Relaxed structures from a DFT study of a Ge vacancy near the interface of SiO2 on Ge(001)

They can include metastable forms and reference structures, such as a clean host or a free molecule. Learned potentials proposed many of the starting structures, and made any amorphous part.

A periodic cell (Ge95H4O71Si30, charge +2), relaxed in HSE06:
200
Lattice="11.3532 0 0 0 11.3532 0 -0.0758 -0.4005 28.642" pbc="T T T"
O 8.118 7.904 0.035
O 11.311 5.748 0.405
O 5.636 11.243 0.394
Ge 9.835 10.154 0.612
Ge 6.913 6.882 0.799
Ge 10.26 4.412 0.874
Ge 6.686 1.147 1.046
Ge 4.5 10.07 1.038
Ge 1.994 1.878 1.093
Ge 3.633 3.736 1.075
Ge 1.123 6.831 1.162
Ge 8.417 5.488 2.155
Ge 11.159 8.624 2.153
Ge 0.039 2.772 2.289
Ge 5.63 8.352 2.312
Ge 8.434 11.303 2.264
Ge 5.45 2.751 2.376
Ge 2.848 11.319 2.361
Ge 2.679 5.508 2.466
Ge 9.801 7.053 3.567
Ge 1.319 9.879 3.647
Ge 9.884 1.364 3.659
Ge 7.016 4.141 3.662
Ge 4.166 6.996 3.733
Ge 7.08 9.799 3.701
Ge 4.207 1.294 3.88
Ge 1.291 4.136 3.894
Ge 11.288 -0.063 5.101
Ge 8.445 2.752 5.106
Ge 5.614 5.57 5.101
Ge 11.189 5.662 5.113
Ge 8.467 8.396 5.121
Ge 2.728 8.465 5.11
Ge 2.758 2.718 5.238
Ge 5.663 11.206 5.171
Ge 1.319 7.025 6.527
Ge 7.008 6.995 6.515
Ge 9.883 9.838 6.516
Ge 1.321 1.317 6.599
Ge 7.058 1.31 6.554
Ge 4.206 4.171 6.558
Ge 9.829 4.201 6.553
Ge 4.149 9.88 6.583
Ge 2.738 5.571 7.932
Ge 5.603 8.419 7.917
Ge 8.473 -0.108 7.952
Ge 5.594 2.719 7.962
Ge 11.286 2.777 7.966
Ge 8.401 5.624 7.981
Ge 11.289 8.449 7.967
Ge 2.75 -0.021 8.064
Ge 9.891 1.326 9.345
Ge 4.13 7.016 9.329
Ge 6.996 9.837 9.337
Ge 7.032 4.081 9.384
Ge 1.363 4.182 9.425
Ge 9.845 7.025 9.373
Ge 1.346 9.849 9.415
Ge 4.175 1.459 9.534
Ge 5.738 5.729 10.626
Ge 5.566 -0.141 10.783
Ge 11.309 -0.03 10.798
Ge 8.494 2.701 10.786
Ge 11.248 5.586 10.772
Ge 2.764 8.411 10.795
Ge 8.435 8.465 10.773
Ge 2.815 2.999 11.096
Ge 7.071 1.223 12.116
Ge 9.914 4.08 12.203
Ge 1.379 6.94 12.153
Ge 7.049 7.008 12.235
Ge 4.181 9.793 12.236
Ge 9.839 9.915 12.177
Ge 1.385 1.337 12.29
Ge 2.819 5.193 13.247
Ge 8.447 5.471 13.54
Ge 11.302 8.472 13.521
Ge 2.749 -0.183 13.677
Ge 11.245 2.635 13.718
Ge 5.561 8.35 13.657
Ge 8.37 -0.144 13.782
Ge 5.83 2.425 13.772
Ge 4.145 6.719 14.817
Ge 9.921 6.946 14.779
Ge 7.139 4.018 15.022
Ge 1.361 4.133 14.975
Ge 4.192 1.201 15.075
Ge 1.378 9.705 15.117
Ge 9.859 1.213 15.199
Ge 6.949 9.714 15.176
Ge 0.398 6.111 16.131
Ge 2.311 7.694 16.165
Ge 3.033 2.961 16.304
Ge 5.479 5.248 16.289
Ge 8.712 8.395 16.273
Ge 8.864 3.018 16.494
Ge 11.039 10.842 16.546
Ge 5.561 -0.154 16.604
H 9.917 4.119 16.631
O 4.214 4.157 16.832
O 9.936 9.508 16.818
O 6.663 0.983 17.369
H 2.807 7.906 17.596
O 6.38 5.697 17.74
O 10.922 6.008 17.695
O 8.278 7.542 17.73
O 2.421 2.31 17.826
O 4.603 10.454 17.896
O 5.747 8.144 18.074
O 11.29 -0.042 18.223
O 8.382 2.701 18.155
Si 6.911 7.066 18.431
Si 7.053 1.915 18.647
O 1.285 4.488 18.716
O 5.887 2.95 18.996
Si 5.191 9.373 18.967
Si 2.229 3.255 19.132
Si 0.174 5.574 19.14
O 8.961 10.568 19.356
O 3.593 3.919 19.627
Si 10.561 10.727 19.563
O 0.825 6.878 19.836
O 6.426 9.979 19.774
O 11.084 9.247 19.907
O 7.294 1.074 19.986
O 7.23 7.009 20.025
O 4.09 8.814 19.973
O 10.413 4.898 20.071
Si 5.082 3.716 20.151
Si 7.656 10.88 20.248
O 1.634 2.4 20.358
O 5.625 5.181 20.456
O 10.855 0.387 20.776
Si 0.529 8.17 20.768
Si 6.891 5.87 21.142
O 9.567 2.641 21.21
O 8.103 4.822 21.244
Si 9.6 4.255 21.307
O 1.891 8.87 21.287
Si 3.422 8.378 21.375
O 3.385 6.76 21.517
O 5.101 2.955 21.573
O 1.709 4.54 21.839
O 7.898 10.624 21.809
Si 10.45 1.465 21.904
Si 1.637 2.897 21.908
O 11.108 7.652 22.094
Si 2.685 5.677 22.506
O 0.371 2.182 22.576
O 6.495 6.383 22.631
O 4.205 9.091 22.593
O 10.326 4.633 22.706
O 2.891 2.415 22.783
Si 4.26 3.257 22.927
O 9.68 0.69 23.093
Si 8.205 0.058 23.189
O 3.885 4.818 23.179
O 7.182 1.283 23.409
O 1.775 6.555 23.515
O 4.863 0.142 23.588
Si 0.382 7.395 23.572
Si 4.365 10.001 23.923
O 8.33 5.34 24.123
Si 5.808 1.267 24.248
O 5.119 2.718 24.156
Si 9.918 5.159 24.172
Si 7.07 6.32 24.155
O 0.635 8.838 24.241
O 10.677 6.556 24.446
O 8 10.363 24.394
O 7.555 7.802 24.531
O 2.926 10.155 24.618
O 5.513 9.379 24.891
Si 7.11 9.229 25.116
Si 1.635 9.499 25.306
O 10.225 4.148 25.4
O 6.137 5.74 25.369
O 6.103 1.024 25.827
O 8.299 2.468 26.081
O 0.817 10.591 26.193
O 2.181 8.32 26.272
Si 9.205 3.716 26.578
H 9.629 7.844 26.682
O 7.506 9.253 26.697
Si 6.877 2.086 26.768
Si 6.54 5.005 26.772
O 6.012 3.471 26.859
O 8.17 4.944 26.931
Si 8.643 8.495 27.567
Si 0.821 10.886 27.785
O 9.947 3.28 27.94
Si 2.436 8.38 27.852
O 1.678 0.874 28.075
O 5.949 5.798 28.068
O 7.205 1.514 28.231
O 3.94 8.836 28.203
H 3.941 3.738 28.301
O 10.757 -0.29 28.543
O 2.085 6.95 28.48
O 1.465 9.544 28.485

A periodic cell (Ge191H8O142Si60, charge +1, net moment 1 μB), relaxed in HSE06:
401
Lattice="11.3532 11.3532 0 -11.3532 11.3532 0 -0.0758 -0.4005 28.642" pbc="T T T"
O -3.229 7.875 -0.001
O -0.026 5.714 0.381
O -5.722 11.231 0.373
O 5.639 11.222 0.385
O -0.028 17.074 0.389
Ge -1.512 10.128 0.622
Ge 9.835 10.129 0.631
Ge -4.424 6.873 0.805
Ge -4.43 18.231 0.798
Ge -1.075 4.387 0.881
Ge -1.082 15.749 0.884
Ge 3.649 3.7 1.046
Ge -6.849 10.058 1.042
Ge 4.506 10.053 1.05
Ge -4.669 12.479 1.043
Ge 6.692 12.473 1.048
Ge 1.138 6.801 1.14
Ge -9.355 13.209 1.097
Ge 1.996 13.212 1.095
Ge 3.65 15.065 1.062
Ge 1.135 18.157 1.154
Ge -0.187 8.589 2.149
Ge -2.921 5.472 2.158
Ge -2.928 16.834 2.158
Ge -0.188 19.948 2.16
Ge 0.054 2.743 2.301
Ge -5.715 8.342 2.318
Ge 5.642 8.338 2.324
Ge -2.917 11.277 2.261
Ge 8.443 11.277 2.277
Ge 0.046 14.099 2.296
Ge 2.714 5.475 2.427
Ge -8.507 11.302 2.37
Ge 2.844 11.3 2.365
Ge -5.898 14.091 2.374
Ge 5.463 14.09 2.375
Ge 2.709 16.84 2.45
Ge -1.55 7.039 3.574
Ge 1.317 9.853 3.641
Ge -1.55 18.393 3.578
Ge 4.179 6.953 3.72
Ge -4.271 9.786 3.712
Ge 7.09 9.779 3.716
Ge -1.477 12.694 3.654
Ge 9.892 12.695 3.664
Ge -4.338 15.483 3.659
Ge 7.025 15.481 3.664
Ge 4.176 18.332 3.736
Ge 1.321 21.214 3.652
Ge 1.316 4.132 3.879
Ge -7.146 12.64 3.883
Ge 4.212 12.631 3.876
Ge 1.309 15.48 3.882
Ge -0.146 5.639 5.107
Ge -2.89 8.374 5.133
Ge 2.729 8.411 5.082
Ge -0.071 11.264 5.095
Ge 11.296 11.269 5.117
Ge -2.915 14.089 5.101
Ge 8.457 14.085 5.109
Ge -5.729 16.903 5.123
Ge 5.62 16.906 5.112
Ge -0.146 16.995 5.11
Ge -2.879 19.728 5.143
Ge 2.736 19.805 5.118
Ge 2.766 2.716 5.247
Ge -5.695 11.2 5.183
Ge 5.663 11.187 5.176
Ge 2.766 14.057 5.235
Ge -1.517 4.196 6.543
Ge -4.341 6.979 6.532
Ge 1.315 7.009 6.535
Ge 7.029 6.97 6.544
Ge -1.476 9.822 6.521
Ge 4.166 9.79 6.536
Ge 9.893 9.818 6.534
Ge -1.528 15.538 6.529
Ge 1.331 18.36 6.534
Ge 1.33 1.308 6.607
Ge 4.207 4.158 6.588
Ge -7.191 9.863 6.595
Ge 1.326 12.637 6.577
Ge 7.066 12.646 6.554
Ge -4.304 12.659 6.566
Ge 4.213 15.498 6.567
Ge -5.775 8.386 7.942
Ge 5.6 8.374 7.946
Ge -0.082 14.11 7.93
Ge 2.764 16.922 7.945
Ge -0.082 2.76 7.969
Ge -2.954 5.566 7.976
Ge 2.752 5.585 7.96
Ge -0.086 8.418 7.98
Ge -2.893 11.231 7.958
Ge 2.752 11.211 7.968
Ge 8.47 11.221 7.963
Ge -5.731 14.09 8.007
Ge 5.622 14.059 7.971
Ge -2.917 16.936 7.993
Ge -0.047 19.78 7.983
Ge -8.59 11.328 8.079
Ge -4.372 9.827 9.341
Ge -1.468 12.669 9.336
Ge 1.343 4.18 9.412
Ge -1.552 7.01 9.378
Ge 4.195 6.958 9.387
Ge -9.998 9.844 9.428
Ge 1.334 9.817 9.408
Ge 7.015 9.796 9.354
Ge 4.186 12.626 9.369
Ge 9.865 12.675 9.36
Ge -4.334 15.511 9.423
Ge 1.36 15.486 9.369
Ge 7.018 15.481 9.403
Ge -1.47 18.341 9.396
Ge 4.182 18.326 9.37
Ge -7.187 12.834 9.556
Ge -0.071 -0.051 10.799
Ge -0.139 5.569 10.769
Ge -8.562 8.399 10.789
Ge -2.985 8.426 10.8
Ge 2.773 8.381 10.775
Ge 8.446 8.412 10.785
Ge -5.793 11.218 10.796
Ge 5.591 11.192 10.786
Ge -0.077 11.288 10.797
Ge 2.771 14.043 10.792
Ge 8.433 14.034 10.795
Ge -2.854 14.078 10.762
Ge -0.039 16.906 10.8
Ge 5.581 16.897 10.799
Ge 5.548 5.51 10.862
Ge 2.766 3.026 11.117
Ge 1.367 6.925 12.133
Ge -4.251 12.581 12.1
Ge -1.486 4.071 12.2
Ge -4.384 6.985 12.226
Ge 7.019 6.96 12.195
Ge 4.178 9.777 12.222
Ge -1.539 9.873 12.16
Ge 9.813 9.903 12.196
Ge 7.018 12.593 12.191
Ge -1.427 15.432 12.209
Ge 4.194 15.448 12.209
Ge 1.386 18.346 12.191
Ge 1.339 1.339 12.285
Ge -7.179 9.799 12.255
Ge 1.368 12.639 12.258
Ge 2.793 5.151 13.201
Ge -2.946 5.496 13.535
Ge -0.059 8.454 13.495
Ge -2.888 16.848 13.542
Ge -0.062 19.848 13.493
Ge 5.57 8.328 13.634
Ge 5.623 13.989 13.605
Ge 2.792 16.889 13.592
Ge -0.164 2.619 13.724
Ge -5.798 8.38 13.709
Ge -8.634 11.185 13.673
Ge 2.759 11.173 13.675
Ge 8.337 11.194 13.716
Ge -0.038 14.039 13.711
Ge -2.938 11.23 13.765
Ge -5.431 13.73 13.827
Ge 4.134 6.689 14.765
Ge -1.444 6.941 14.777
Ge -1.425 18.331 14.796
Ge 1.325 4.124 14.948
Ge -4.3 4.064 14.985
Ge -4.174 15.39 15.05
Ge 1.388 9.684 15.087
Ge -7.174 12.561 15.062
Ge 4.17 12.618 15.054
Ge 1.334 15.576 15.075
Ge 4.121 18.306 15.109
Ge 1.312 21.112 15.121
Ge 6.911 9.729 15.157
Ge -4.367 9.751 15.16
Ge -1.425 12.586 15.17
Ge 9.757 12.584 15.186
Ge 0.384 6.097 16.114
Ge 2.31 7.666 16.126
Ge 0.37 17.537 16.216
Ge -2.678 19.778 16.249
Ge 3.02 2.979 16.274
Ge -2.629 8.412 16.273
Ge 3.029 14.353 16.319
Ge -5.889 16.601 16.279
Ge 5.467 16.653 16.331
Ge -2.599 3.065 16.427
Ge 2.225 19.215 16.359
Ge -0.285 10.832 16.53
Ge 10.961 10.889 16.521
Ge -2.443 14.36 16.486
H -1.486 4.11 16.555
Ge -5.785 11.207 16.581
Ge 5.518 11.239 16.555
H -1.397 15.464 16.659
O 4.214 4.145 16.848
O -1.416 9.53 16.844
O -1.471 20.895 16.844
O 4.22 15.533 16.877
O 6.652 12.319 17.374
O -4.722 12.372 17.369
H 2.817 7.885 17.553
O -0.428 6.006 17.698
O -3.103 18.899 17.705
O 2.404 2.325 17.803
O -4.925 5.679 17.778
O -3.082 7.596 17.753
O -5.024 17.071 17.752
O -0.486 17.406 17.77
H 2.524 19.544 17.82
O -6.732 10.446 17.883
O 4.579 10.473 17.866
O 2.429 13.693 17.853
O -3.038 2.763 18.116
O -5.634 8.103 18.114
O 5.736 8.172 18.091
O -0.101 -0.023 18.214
O -0.038 11.303 18.221
O -2.915 14.004 18.152
Si 6.893 7.082 18.421
Si -4.427 7.064 18.451
Si -4.277 13.281 18.636
Si 7.03 13.281 18.623
O 1.336 4.534 18.73
O 1.232 15.835 18.759
Si 5.168 9.413 18.948
Si -6.165 9.369 18.962
O 5.819 14.258 19.009
O -5.387 14.373 19
Si 2.234 3.258 19.111
Si 0.192 5.592 19.133
Si 2.219 14.63 19.15
Si 0.137 16.935 19.182
O -2.393 10.597 19.345
O 8.947 10.536 19.379
Si -0.792 10.743 19.55
Si 10.548 10.721 19.546
O 3.612 3.854 19.651
O 3.565 15.334 19.657
O 0.824 6.905 19.834
O -4.918 9.962 19.767
O 6.382 10.037 19.782
O -0.295 9.265 19.943
O 0.821 18.213 19.901
O -0.254 20.6 19.888
O -4.103 7.006 20.049
O 7.226 7.016 20.021
O -7.278 8.859 19.989
O 4.066 8.854 19.964
O -4.089 12.425 19.979
O 7.335 12.46 19.969
O -0.905 4.907 20.084
O -0.983 16.263 20.11
Si -3.704 10.884 20.233
Si 7.64 10.905 20.24
Si -6.238 15.083 20.151
Si 5.054 15.067 20.155
O 1.594 2.415 20.328
O 1.657 13.755 20.384
O 5.653 16.507 20.469
O -5.767 16.571 20.478
O -0.502 0.365 20.777
Si 0.521 8.183 20.777
O -0.506 11.768 20.761
Si 0.517 19.534 20.783
Si -4.441 5.856 21.149
Si -4.484 17.249 21.146
O -1.754 2.644 21.2
O -1.827 13.997 21.234
Si -1.723 4.256 21.308
O -3.222 4.818 21.26
O 1.881 8.886 21.303
Si -1.795 15.611 21.333
O -3.294 16.175 21.273
O 1.881 20.224 21.315
Si -7.937 8.386 21.378
Si 3.416 8.399 21.363
O 3.38 6.778 21.506
O 3.388 18.118 21.507
O -6.182 14.32 21.575
O 5.049 14.303 21.58
O 1.712 4.543 21.832
O -3.461 10.628 21.797
O 7.871 10.653 21.808
Si -0.888 1.458 21.894
Si 1.641 2.899 21.878
Si -0.921 12.824 21.901
Si 1.623 14.261 21.926
O 1.689 15.903 21.856
O -0.24 7.641 22.104
O -0.279 19.044 22.11
Si 2.694 5.681 22.489
Si 2.675 17.045 22.499
O 0.396 2.164 22.57
O -4.849 6.36 22.641
O 6.487 6.417 22.64
O -7.153 9.078 22.609
O 4.205 9.102 22.587
O 0.347 13.549 22.578
O -1.007 4.62 22.717
O -8.433 13.766 22.714
O -1.056 15.986 22.725
O 2.857 13.79 22.837
Si -7.071 14.611 22.898
Si 4.235 14.623 22.943
O -1.677 12.03 23.09
O 9.679 12.056 23.088
O 3.898 4.817 23.151
Si -3.156 11.407 23.179
Si 8.198 11.437 23.181
O 3.87 16.188 23.185
O -4.172 12.638 23.405
O 7.184 12.671 23.407
O 1.792 6.549 23.514
O 1.766 17.935 23.497
Si 0.397 7.386 23.576
O -6.484 11.488 23.578
O 4.869 11.515 23.567
Si 0.369 18.768 23.574
Si -6.992 10 23.929
Si 4.364 10.023 23.909
O -3.001 5.348 24.133
O -6.248 14.064 24.149
O -3.031 16.727 24.139
Si -1.417 5.148 24.182
Si -4.274 6.309 24.163
O 0.648 8.83 24.241
Si -5.547 12.619 24.242
Si 5.807 12.64 24.241
O 5.111 14.088 24.163
Si -1.447 16.526 24.189
Si -4.296 17.7 24.165
O 0.628 20.205 24.248
O -3.367 10.358 24.382
O 7.989 10.39 24.389
O -0.649 6.54 24.459
O -3.81 7.799 24.534
O 7.541 7.829 24.542
O -0.672 17.914 24.456
O -8.434 10.174 24.615
O 2.919 10.189 24.592
O -5.849 9.38 24.904
O 5.504 9.408 24.89
Si -4.251 9.228 25.122
Si 7.101 9.261 25.123
Si -9.718 9.508 25.309
Si 1.648 9.508 25.297
O -1.118 4.13 25.405
O -5.203 5.721 25.375
O -1.14 15.508 25.41
O -5.226 17.111 25.376
O -5.255 12.374 25.819
O 6.101 12.375 25.815
O -3.059 13.816 26.076
O 8.307 13.803 26.077
O -10.542 10.593 26.193
O 0.818 10.588 26.183
O 2.227 8.338 26.25
O 2.196 19.68 26.261
Si -2.139 3.694 26.585
Si -2.158 15.064 26.588
H -1.732 19.245 26.647
H -1.726 7.86 26.655
O -3.845 9.26 26.697
O 7.502 9.292 26.7
Si -4.8 4.988 26.782
Si -4.483 13.437 26.764
Si 6.886 13.421 26.769
O -5.349 14.822 26.834
Si -4.823 16.358 26.775
O -3.171 4.924 26.928
O 6.025 14.808 26.861
O -3.195 16.291 26.928
Si -2.702 8.496 27.563
Si 8.641 8.515 27.56
Si 2.446 8.368 27.84
Si -10.541 10.876 27.79
Si 0.82 10.875 27.78
Si 2.435 19.722 27.848
O -1.402 3.252 27.943
O -1.418 14.623 27.944
O -5.393 5.779 28.074
O 5.94 5.779 28.078
O -9.686 12.215 28.073
O 1.672 12.217 28.068
O -7.416 8.819 28.207
O 3.947 8.805 28.217
O 7.211 12.831 28.22
O -4.165 12.863 28.223
H 3.93 3.66 28.254
H 3.931 15.037 28.272
O 2.057 6.932 28.425
O 2.065 18.287 28.446
O -9.893 9.531 28.475
O 1.472 9.532 28.464
O -0.601 11.037 28.527
O 10.744 11.04 28.536
O -3.319 18.826 28.615
